compound & case & method & remark & electron affinity [eV] \\
\hline
W2S3Se & sheet & rSCAN & doubtful & 4.2 \\
Bi2ScIn3Sb2Te12 & sheet & HSEsol & doubtful & 5.1 \\
ordered Zr₀.₅Ti₀.₅Se₂ & 2D form & HSE03 & doubtful: the step to a band edge, which was taken from another method's bands, may not hold here & 5.3 \\
WS₂ & 2D form, +3% biaxial strain in its plane & revPBE & - & 4.3 \\
ordered In₀.₅Ga₀.₅S & 2D form, on the lattice of InGaSe2 & DFT (LDA) & doubtful & 5.1 \\
SnS₂ & 2D form, +0.8% uniaxial strain along a shortest lattice vector & DFT-PBE & - & 5.3 \\
ordered InSe₀.₅S₀.₅ & 2D form & RPBE & doubtful & 4.5 \\
AgInI₂ & 2D form, +1.6% uniaxial strain along a shortest lattice vector & DFT (LDA) & - & 3.7 \\